Calculated properties

With r²SCAN, we obtain for SrTi4(PO4)6 (R-3) a mean Bader charge on strontium atoms of 1.72 e, a mean Bader charge on titanium atoms of 2.47 e, a mean Bader charge on phosphorus atoms of 3.91 e and a mean Bader charge on oxygen atoms of -1.46 e.
Calculations on Ca3MnNi8 (R3m) with r²SCAN yield an ω_p of 2.68 eV, an RMS Fermi velocity of 2.44 ×10⁵ m/s, an interconnect figure of merit ρλ of 19.7 ×10⁻¹⁶ Ω m², a minimum plasma frequency of 2.23 eV, a largest principal value of ω_p of 2.88 eV and a resistivity–mean free path product along the best axis of 17.7 ×10⁻¹⁶ Ω m².
Calculations on Mg3Fe4V6O24 (P-1) with r2SCAN+U yield a Bader volume averaged over Mg sites of 5.2 Å^3, a Bader volume averaged over Fe sites of 7.7 Å^3, a Bader volume averaged over V sites of 7.4 Å^3 and a Bader volume averaged over O sites of 15.2 Å^3.
Calculations on CsVBr3 (P63/mmc) with r2SCAN+U+rVV10 shifted to the HSE06 gap yield a refractive index extrapolated to infinite wavelength of 1.84, an electronic dielectric constant of 3.38, a 589 nm refractive index of 1.87, a static electronic birefringence of 0.040, a birefringence at 589 nm of 0.046 and a reciprocal dispersive power of 35.
Calculations on LuHCl (R-3m) with r2SCAN+rVV10 yield a light transmittance τ_v of a 10 nm layer of 54 %, a spectral width of the indefinite-permittivity range of 0.30 eV and an average interband ε₂ between 800 and 2500 nm of 4.6.
Calculations on CsLiThSe3 (Cmcm) with r2SCAN+rVV10 yield an E_f of -1.8 eV/atom.
Calculations on La7BCl12 (R-3) with HSE06 yield a maximum magnitude of the atomic-sphere moment μ(La) of 0.17 Bohr magnetons and a maximum magnitude of the atomic-sphere moment μ(B) of 0.13 Bohr magnetons.
With r²SCAN, we obtain for Ti2MnPt (P4/mmm) a magnetization M of 0.0 μB per atom.